Calculated properties

RPBE-D3//r²SCAN+rVV10 predicts that single Cl atom adsorbed on an a-SiO₂ slab bearing 4.1 OH per square nanometre (coverage 0.69 per nm²) (remark: the same calculation in r2SCAN+rVV10 missed its lab check; one small patch, and a learned potential made the glass; the surface is metastable, as it has a lower form) has an adsorption energy, defined as E(adsorbate/surface) − E(surface) − E(free adsorbate) of -0.47 eV and an E(adsorbate/surface) − E(surface) − ½E(Cl₂) of 0.83 eV.